First-principles data

compound  symmetry  system  functional  remark  result
Nb2InC MAX phase  -  biaxial ε_∥ = +0.75%, (11-20) plane  PBEsol  -  DOS within ~0.2 eV of E_F 0.446 states/eV per atom; E_strained − E_unstrained 1.699 meV per atom; avg. in-plane stress (+ = tension) 2.634 GPa
Cr2ZrCN2  I4mm, No. 107  biaxial ε_∥ = -1.2%, (001) plane  PBEsol  -  DOS within ~0.2 eV of E_F 0.497 states/eV per atom; near-E_F spin polarization 19.91 %; highest spin moment of any atom 2.003 μB; E_strained − E_unstrained 5.794 meV per atom; avg. in-plane stress (+ = tension) -8.114 GPa
TiMoN2  P-3m1, No. 164  biaxial ε_∥ = +1.5%, (0001) plane  PBEsol  doubtful  DOS within ~0.2 eV of E_F 0.302 states/eV per atom
Co4HfZrSi4  Cmmm, No. 65  uniaxial strain ε = -3% along [010]  r2SCAN  -  DOS within ~0.2 eV of E_F 0.540 states/eV per atom
Sn2Al  I4/mmm, No. 139  -  r²SCAN+rVV10  -  DOS within ~0.2 eV of E_F 0.534 states/eV per atom
Er2CuAl3  R-3m, No. 166  -  LDA  -  DOS within ~0.2 eV of E_F 3.932 states/eV per atom; near-E_F spin polarization -86.67 %; highest spin moment of any atom 2.400 μB
WN  P6_3mc, No. 186  under biaxial strain of +4.5% in the (0001) plane, other dimensions fixed  LDA  -  DOS within ~0.2 eV of E_F 0.766 states/eV per atom; mean Fermi velocity ⟨v_F⟩ 3.473 10⁵ m/s
C15 TaV2  -  -  PBE  -  DOS within ~0.2 eV of E_F 1.285 states/eV per atom
C15 ScAl2  -  -  PBEsol  -  DOS within ~0.2 eV of E_F 0.615 states/eV per atom; Hill-averaged shear modulus G_H 74.55 GPa; polycrystalline Young's modulus (Hill) 176.3 GPa; stiffness matrix element C11 197.1 GPa; stiffness matrix element C12 40.24 GPa; stiffness matrix element C44 72.09 GPa
Si5C3  Cm, No. 8  biaxial ε_∥ = -0.8%, (001) plane  rev-vdW-DF2  -  DOS within ~0.2 eV of E_F 0.115 states/eV per atom
ordered CdSe0.5Te0.5  P-6m2, No. 187  -  rSCAN  -  DOS within ~0.2 eV of E_F 0.098 states/eV per atom
Be4MnZn  F-43m  -  PBE  -  DOS within ~0.2 eV of E_F 0.328 states/eV per atom; near-E_F spin polarization -60.63 %; highest spin moment of any atom 2.640 μB